monoclinic La₂InRhO₆ [#14] by r²SCAN → volume 13 Å³ per atom
ZrAu6Al [C2/m] by r²SCAN → electrons per atom (filled shells, Zr 4d) 3.1, band centre from the Fermi level (filled shells, Zr 4d) -3.17 eV, electrons per atom (filled shells, Au 5d) 9.6, band centre from the Fermi level (filled shells, Au 5d) -5.09 eV, electrons per atom (filled shells, Al 3p) 2.6, band centre from the Fermi level (filled shells, Al 3p) -4.32 eV
orthorhombic Ti₂BiSb₃ [#42] by r²SCAN → elastic constant (C44) 76.2 GPa, elastic constant (C55) 37.5 GPa, elastic constant (C66) 37.2 GPa
cubic Y₆Pt₁₃Ga₄ [#229] by r²SCAN → interband ε2 (0.5 eV) 47, interband ε2 (0.75 eV) 37, interband ε2 (1 eV) 31, interband ε2 (1.25 eV) 46, interband ε2 (1.5 eV) 31, interband ε2 (2 eV) 14
tetragonal RhAl₅ [#140] by r²SCAN → states at the Fermi level per eV per atom of its element (Rh 4d) 0.15, states at the Fermi level per eV per atom of its element (Al 3p) 0.21
rhombohedral CoGaCr₂O₆ [#146] by r²SCAN+U shifted to the HSE06 gap → refractive index at long wavelengths 2.26, electronic permittivity 5.11, refractive index at 589 nm 2.35, birefringence at long wavelengths 0.012, birefringence at 589 nm 0.018, Abbe number 18
Ta2WMo6 [C2/m] by r²SCAN → shear modulus 116 GPa, Young's modulus 303 GPa, Poisson ratio 0.31, density 12.8 g/cm³, hydrostatic bulk modulus 263 GPa, universal anisotropy index 0.23
Ir6Sn2B [Fm-3m] by r²SCAN → calculated band gap with spin-orbit coupling 0.00 eV
trigonal CaAcReO₆ [#149] by r²SCAN → hole mass (in the ab plane) 2.4 m_e, hole mass (along c) 2.1 m_e
Rb4NaCd3F12 [Im-3m] by r²SCAN → magnetisation 0.035 T, spin polarisation at Fermi level -99 %
Ba4TiAs4 [P-43n] by r²SCAN+rVV10 → electrons per atom (filled shells, Ba 5p) 6.0, band centre from the valence band top (filled shells, Ba 5p) -13.05 eV, electrons per atom (filled shells, Ti 3d) 2.8, band centre from the valence band top (filled shells, Ti 3d) -1.38 eV, electrons per atom (filled shells, As 4s) 1.8, band centre from the valence band top (filled shells, As 4s) -9.18 eV
tetragonal La₅Ir₃ [#130] by r²SCAN → volume 27 Å³ per atom
hexagonal ScAuGa [#187] by r²SCAN → volume 18 Å³ per atom
WMoC [P21/c] by r²SCAN → interband ε2 (0.5 eV) 84, interband ε2 (0.75 eV) 65, interband ε2 (1 eV) 56, interband ε2 (1.25 eV) 41, interband ε2 (1.5 eV) 29, interband ε2 (2 eV) 20
orthorhombic Mo₃Rh₄ [#71] by r²SCAN → electrons per atom (filled shells, Mo 4d) 5.1, band centre from the Fermi level (filled shells, Mo 4d) -2.80 eV, electrons per atom (filled shells, Rh 4d) 8.2, band centre from the Fermi level (filled shells, Rh 4d) -3.09 eV
hexagonal LaGa₂ [#191] by r²SCAN → resistivity times mean free path along worst axis 24.3 ×10⁻¹⁶ Ω m²
orthorhombic TiPdSb [#62] by r²SCAN → net magnetic moment 0.3 μB per atom
monoclinic Bi₂CuTiO₆ [#14] by r²SCAN+U → volume 12 Å³ per atom
KTlBeF6 [P21/m] by r²SCAN → energy above hull 0.0 meV/atom, cohesive energy 4.13 eV/atom, density 5.29 g/cm³, formation energy with spin-orbit coupling -2.777 eV/atom
tetragonal Ta₂CoRh [#123] by r²SCAN → formation energy -0.3 eV per atom
trigonal Ba₄Cr₂TaS₉ [#150] by r²SCAN shifted to the HSE06 gap → calculated onset above band gap 0.52 eV, onset of direct absorption at 10 per μm 1.79 eV, direct absorption at 589 nm 7.5 per μm, efficiency of an ideal solar cell 0.5 μm thick by direct absorption 19.0 %
orthorhombic LaYIr₂Al [#44] by r²SCAN → resistivity times mean free path along worst axis 46.6 ×10⁻¹⁶ Ω m²
orthorhombic Ba₅Mg [#65] by r²SCAN → nearest neighbours (Ba–Mg) 3.98 Å, nearest neighbours (Ba–Ba) 4.02 Å
SrCa3Rh8 [R3m] by r²SCAN → electrons per atom (filled shells, Rh 4d) 8.5, band centre from the Fermi level (filled shells, Rh 4d) -2.16 eV